Computed values

amorphous In-Ga-Zn-O (In:Ga:Zn = 2:1:2), O atom (bonded to 2 In and 2 Zn; to 2 In and 1 Zn without the defect; 3.27 Å from the defect) at interstitial H (charge -1; as a hydroxyl; nearest metals Zn at 2.6 Å, Zn at 2.7 Å, In at 2.7 Å, Ga at 3.0 Å and Zn at 3.2 Å) | LAK on r2SCAN geometries (remark: such values missed their lab check; a learned potential made the glass; it may ionize in a larger cell; metals trap two of the electrons, and in HSE06 such forms are almost never as stable as charge +1; includes a lasting rearrangement of the glass) | ¹⁷O C_Q 2.33 MHz
alpha-quartz SiO2 (space group P3221), C on Si's site next to interstitial H, net spin 0 μB at charge +1 and 1 μB at charge 0, in a metastable form at charge 0 | HSE (remark: one charge is never the lowest (negative U); such values missed their lab check) | lattice relaxation energy in charge state +1, starting from the relaxed structure of charge state 0 2.77 eV | lattice relaxation energy in charge state 0, starting from the relaxed structure of charge state +1 2.01 eV
Al(CH<sub>3</sub>)<sub>2</sub>I···SiH<sub>2</sub>ClI product complex formed by gas-phase ligand exchange between Al(CH<sub>3</sub>)<sub>2</sub>Cl and SiH<sub>2</sub>I<sub>2</sub>, singlet state | ωB97M-V//ωB97X-D3(BJ) (remark: not checked against measurements) | ΔH(298 K) relative to separated reactants -33.8 kJ mol⁻¹
H/Ge(110) (H-capped everywhere but the reacting site), band of the Ge-H stretch of GeH bonded to three Ge (one mode per cell) beside the reacting site before the step GeH4(g) → GeH3* + H* (at two bonded surface atoms (bare Ge and bare Ge)), computational cell 1.4 nm² in area | rev-vdW-DF2 | average bond length for the stretching mode 1.566 Å
Ru atom inserted into amorphous Sc<sub>2</sub>O<sub>3</sub>, +2 charge state, average over supercells | r2SCAN+rVV10 on r2SCAN geometries (remark: not checked against measurements; a learned potential made the glass; an electronic state is unsure; a lower path may be missing; the glass settles at the lowest site, which raises the barrier) | migration barrier over 10 Å from the lowest-energy site 3.01 eV
reaction of the SiCN model cluster Si(CH<sub>2</sub>SiH<sub>3</sub>)(OH)<sub>2</sub>-NHSiH<sub>3</sub> with OH⁻ and N(CH<sub>3</sub>)<sub>4</sub>⁺ in water that breaks the Si–N bond, with 3 extra water molecules treated explicitly, 1 mol L⁻¹ preassembled etchant, via an associative pathway | ωB97M-V/SMD//B3LYP-D4 (remark: this method missed its lab check; the change with temperature is unreliable; ωB97M-V's Si-N barriers are far below those from measured etch rates) | Δ‡G at 80 °C (greatest increase from the reactants or any preceding local minimum) 69.4 kJ mol⁻¹ | decadic logarithm of the Eyring–Polanyi rate per bond in s⁻¹ at 80 °C with the pre-formed etchant complex at 1 mol dm⁻³ 2.6
bare Ir(111), band of the Ir-O stretch of O bonded to Ir and Mo (2 modes per cell) at the reacting site before the step MoO2Cl* → MoO2* + Cl* (earlier: MoO2Cl2 dissociates at its bond to Cl), 1.0 nm² cell | GGA-PBEsol | average bond length for the stretching mode 2.098 Å
Mo(110) (clean), band of the in-plane vibration of H bonded to three Mo (mixed with the up-and-down vibration of H bonded to three Mo; 2 modes per cell) at the reacting site after the step BH3 → BH2* + H*, computational cell 1.1 nm² in area | rev-vdW-DF2 (remark: such values missed their lab check in r2SCAN+rVV10; the product may have lower forms) | mean harmonic wavenumber weighted by IR intensity 781 cm^-1
amorphous In-Ga-Zn-O (In:Ga:Zn = 4:1:1), O atom (bonded to 2 In and 1 Zn at 1.96 to 2.05 Å), non-defective cell, melt-quench realization 5 | LAK on r2SCAN geometries (remark: such values missed their lab check; a learned potential made the glass) | ¹⁷O C_Q 4.43 MHz
zinc-blende InP (space group F-43m), Ga on P's site, charge +3, spin 1/2, about Cs symmetry, nucleus: Ga with 1 P at 2.67 Å and 3 In at 2.78 to 3.02 Å, part of the defect and with the most spin | DD-PBE0 on HSE06 geometries (remark: this charge is never the stable one) | Voronoi spin population of the atom 0.268 electrons
reaction Al(CH<sub>3</sub>CH(CH<sub>2</sub>)CH<sub>3</sub>)2* → Al(CH<sub>3</sub>CH(CH<sub>2</sub>)CH<sub>3</sub>)* + CH<sub>3</sub>CH(CH<sub>2</sub>)CH<sub>3</sub>* on Al-terminated Ni<sub>2</sub>Al<sub>3</sub>(10-11) | harmonic transition-state theory on r2SCAN+rVV10//rev-vdW-DF2 (remark: the same calculation in rev-vdW-DF2 missed its lab check on barriers; the saddle has no imaginary mode on a rigid slab) | log10(k<sub>f</sub>/s⁻¹) at 200 °C 10.7 | log10(k<sub>f</sub>/s⁻¹) at 300 °C 11.0 | log10(k<sub>f</sub>/s⁻¹) at 400 °C 11.2 | log10 of the reverse rate constant in s⁻¹ at 300 °C, per site at unit coverages 5.4
Cl substituting for Co at the Σ5 (310)[001] symmetric tilt grain boundary in fluorite CoSi2, one solute atom per 0.89 nm² | GGA-PBEsol (remark: not checked against measurements) | energy of the solute at its most stable segregation site minus that on a substitutional site in bulk CoSi<sub>2</sub> -0.45 eV
tetragonal perovskite TiPbO<sub>3</sub>, Ca<sub>Pb</sub> center | r2SCAN with HSE06 band edges | sole stable charge state 0.00 e
interstitial O atom near the interface of SiO<sub>2</sub> with GaN(1-100), within amorphous SiO<sub>2</sub>, 0.5 Å off interface 1, attached to 2 Si in charge state q = 0, to 2 Si in charge state q = -2 | HSE (remark: one site in one model; a metastable level; the defect moves or rebonds away from this site; not converged with the cell's size; this method missed its lab check) | ε(-1/-2) − E<sub>VBM</sub>, GaN 2.48 eV | E<sub>c</sub> − E(-1/-2), GaN 0.73 eV | E<sub>t</sub> − E<sub>v</sub> (-1/-2), a-SiO<sub>2</sub> 3.45 eV | depth of the (-1/-2) defect level below the conduction band edge of amorphous SiO<sub>2</sub> 4.03 eV
ordered Ga<sub>0.5</sub>Al<sub>0.5</sub>Sb (space group P-4m2), Ag<sub>Al</sub> center, atomically ordered alloy, each species in equilibrium with its pure elemental phase | HSE (remark: not checked against measurements) | energy of defect formation with the Fermi level at the gap centre 1.76 eV | stable charge state q at midgap E<sub>F</sub> -2 e | formation energy (charge -1, Fermi level at VBM) 2.31 eV | formation energy (charge -2, Fermi level at VBM) 2.86 eV
bare β-Mo2N(001), ordered monolayer of the carboxylic acid C19H38O2 (R-COOH → RCOO* + ½ H2, R = octadecyl), 5.54 molecules per nm², 1 per cell | optB88-vdW on rev-vdW-DF2 geometries (remark: not checked against measurements; r2SCAN+rVV10's magnetism here may be an artefact; noisy by about 0.05 eV) | work function of the unfunctionalized surface 4.15 eV
CoFe (space group Pm-3m), in shear on (110) along [1-11], other stresses relaxed | GGA-PBEsol | strain perpendicular to the slip plane at a shear strain of 17.5% 1.5 % | strain perpendicular to the slip plane at a shear strain of 19.2% 1.7 % | strain perpendicular to the slip plane at a shear strain of 21% 1.9 %
unmodified titanium (0001), ordered monolayer of the phosphonic acid C10H6F17O3P (R-PO(OH)2 → RPO3H* + ½ H2, R = 1H,1H,2H,2H-perfluorodecyl) | rev-vdW-DF2 (remark: this kind of calculation missed its lab check; r2SCAN+rVV10's magnetism here may be an artefact; at one density or more, a packing with broken molecules is lower, so the layer may not last; at one density or more, without spin, though the layer may be magnetic; at one density or more, a packing that reacted further is lower, so the layer may not last) | most stable coverage by energy per molecule (among 2.25, 2.69 and 3.37) 2.25 molecules/nm²
amorphous indium zinc oxide with an atomic In:Zn ratio of 1:1, Zn atom (bonded to 5 O; 3.34 Å from the defect) at interstitial H (charge -1; as a hydroxyl; nearest metals Zn at 2.3 Å, Zn at 2.5 Å, In at 2.8 Å, Zn at 3.3 Å and In at 3.3 Å) | r²SCAN (remark: such values missed their lab check; a learned potential made the glass; it may ionize in a larger cell; metals trap two of the electrons, and in HSE06 such forms are almost never as stable as charge +1) | nuclear quadrupole coupling constant C_Q of ⁶⁷Zn 19.3 MHz | quadrupole asymmetry parameter η 0.20
fluorinated anatase TiO<sub>2</sub>(101), with 5.2 terminal F and 5.2 bridging F per nm², C atom (bonded to 3 H and C; C-C 1.48 Å) of intact adsorbed acetylacetone (enol), adsorbed at a surface density of 0.86 × 10¹⁴ per cm² | r2SCAN+rVV10 (remark: a bond of the surface opens) | bond length d(C-H) 1.09 Å | height above the topmost non-hydrogen atom of the adsorbate-free surface 2.0 Å
gaseous BiCl, name: bismuth monochloride | G0W0@ωB97X-D3(BJ)//ωB97X-D3(BJ) (remark: not checked against measurements) | E<sub>B</sub> of occupied level 1 (numbered from the HOMO, degenerate levels grouped) 8.5 eV | E<sub>B</sub> of occupied level 2 (numbered from the HOMO, degenerate levels grouped) 11.4 eV | E<sub>B</sub> of occupied level 3 (numbered from the HOMO, degenerate levels grouped) 11.8 eV | E<sub>B</sub> of occupied level 4 (numbered from the HOMO, degenerate levels grouped) 12.2 eV | E<sub>B</sub> of occupied level 5 (numbered from the HOMO, degenerate levels grouped) 17.5 eV | E<sub>B</sub> of occupied level 6 (numbered from the HOMO, degenerate levels grouped) 19.2 eV
AlN, W<sub>Al</sub> center, total magnetic moment 1 μB for q = +2 and 2 μB for q = +1 | DD-r2SCAN | (+/2+) level relative to the valence band maximum 2.63 eV | (+/2+) level's depth below the conduction band minimum 4.02 eV
gas-phase formation of Hf(SiCl<sub>3</sub>)I<sub>3</sub> and HI from HfI<sub>4</sub> and SiHCl<sub>3</sub> by silylation | ωB97X-D3(BJ) | distance between the Hf and I atoms of the reacting bond in the first reactant 2.64 Å | BO_Mayer(Hf–I) of the reacting bond in reactant 1 1.26 | Hirshfeld partial charge on the Hf atom of the first reactant 0.39 e | second reactant's reacting H–Si bond length 1.47 Å | H–Si Mayer bond order in the second reactant (reacting bond) 0.94
the aqueous oxidation of the Si-C bond of SiF3-CH2SiH3 (a cluster model of SiC or SiCO) by peracetic acid, 3 further explicit waters, etchant at 1 mol/L, multistep oxidation | r2SCAN-D4/SMD//B3LYP-D4 (remark: this method missed its lab check) | Gibbs free energy of the reactant complex relative to the separated reactants at 25 °C 23.4 kJ mol⁻¹ | Gibbs energy of the first transition state relative to the separated reactants (2 Si-O bonds form and H transfer, 25 °C) 74.7 kJ/mol | G<sub>rel</sub> of the intermediate (adduct, 25 °C, separated reactants as reference) 34.3 kJ mol⁻¹ | Gibbs energy of the second transition state relative to the separated reactants (C-O forms, Si-C breaks and O-O breaks, 25 °C) 68.4 kJ/mol | Gibbs free energy of the product complex relative to the separated reactants at 25 °C -281.8 kJ mol⁻¹